Computed values

When ordered Ag2HgSnSe0.5S1.5Te2 (space group Cm, monoclinic) (at 2 GPa) is calculated with DFT (PBEsol), the average volume per atom is 27.2 A^3/atom.

We ran r2SCAN meta-GGA on In4GaAlN3As3 (space group Cm) (at 10 GPa) and found that its average volume per atom is 17.8 A^3/atom.

We ran r2SCAN meta-GGA on ZnCuMo2O8 (space group P-1) (at 8 GPa) and found that its average volume per atom is 10.5 A^3/atom.

We ran DFT (PBEsol) on TiSb3P (space group Pm, monoclinic) and found that its average volume per atom is 23.3 A^3/atom.